* Mg12PSe11 in R3m, no. 160: LDA maximum spin magnetic moment on a single atom 0.215 μ_B
* Co3Ni in P-6m2, no. 187, Fe atom occupying a Co lattice site (Fe_Co) (next to 9 Co and 3 Ni), x_Fe = 16.7%: rMS-RPBEl electronic DOS in a window of about ±0.4 eV centered on the Fermi energy 0.797 states/eV per atom, spin polarisation in the vicinity of the Fermi level -61.40 %, net μ_spin per cell 12.55 μ_B, maximum spin magnetic moment on a single atom 2.638 μ_B
* Li4ScIn3Te8 in C2/m, no. 12: HSE06 ρ_calc 5.582 g/cm3, average nearest-neighbor distance ⟨d_NN⟩ 2.921 Å, cell length a 13.78 Å, unit-cell edge length b 8.484 Å, unit cell dimension c 9.957 Å, ∠(a, c) of the conventional cell 132.7 degrees
* SnTeS4 in Pmn2_1, no. 31, nanosheet, 4-layer: rVV10 electron effective mass m* 0.21 mₑ
* CaHfIr in P4/nmm, Ta substituting for Hf, 1 in 8: AM05 (remark: doubtful: it includes the strain energy of another functional's geometry) substitution energy 0.7 eV
* ZrNbW4 in F-43m, no. 216, Sc atom occupying a Zr lattice site (Sc_Zr), site fraction 1/4: r2SCAN electronic DOS in a window of about ±0.4 eV centered on the Fermi energy 0.455 states/eV per atom
* Hf4AlC2Sb in P-6m2, no. 187, As atom occupying a Sb lattice site (As_Sb), site fraction 1/4: r2SCAN electronic DOS in a window of about ±0.4 eV centered on the Fermi energy 0.345 states/eV per atom
* ZnCd7SeTe7 in Pmm2: Stillinger-Weber (force field) Voigt–Reuss–Hill shear modulus 21.12 GPa, Hill-averaged Young's modulus 54.90 GPa, highest zone-center phonon frequency of the computed cell 276.3 cm-1, mixing energy relative to Zn8SeTe7 and Cd8SeTe7 in the Pmm2 structure 16.06 meV atom⁻¹, Poisson's ratio (Hill) 0.300, longitudinal acoustic velocity (polycrystalline average) 3.554 km s⁻¹
* Cs3InF4 in R3m, no. 160: PBEsol calculated energy band gap 3.2 eV
* CaMgZn2Al2 in P-3m1, no. 164, neutral Ca antisite on the Mg site (Ca_Mg), 36 atoms per supercell: r2SCAN mean outward displacement of first-shell atoms from the defect site 0.048 Å, max. displacement of host atoms 0.066 Å
* cubic perovskite strontium titanium oxide: HSE03 calculated maximum gap around the Fermi energy 3.076 eV, calculated gap between the highest occupied and lowest unoccupied levels 3.076 eV [lab value: band gap = 3.2 eV (298 K)]
* Mg2MnI6, neutral I vacancy defect (v_I) in a sheet, 36 atoms per supercell: HISS (remark: doubtful: the cells may be in different spin or electronic states, so their differences needn't come from the stated change) calculated maximum gap around the Fermi energy 2.435 eV
* MnFe5PdNi3 in P4mm, no. 99: PBEsol+DMFT largest paramagnetic-state d-shell local moment at long times 3.147 μ_B, max. d-shell μ_inst 3.429 μ_B
* U2PN2(10-11) surface in P-3m1, no. 164, 8.7 Å slab: optPBE-vdW (remark: doubtful: the average over energy may be far from the value at the Fermi level itself, and can even change the other way) electronic DOS in a window of about ±0.2 eV centered on the Fermi energy 1.543 states/eV per atom
* Ta2NbSi3C6 in P3m1, neutral Si-on-C antisite (site 1 of 6), 36-atom cell, from the pure elements: PET-OMat-S (machine-learned potential) E_f 1.9 eV
* SnPb3 in I-42d, no. 122: PBEsol electronic DOS in a window of about ±0.4 eV centered on the Fermi energy 0.548 states/eV per atom, highest zone-center phonon frequency of the computed cell 113.1 cm-1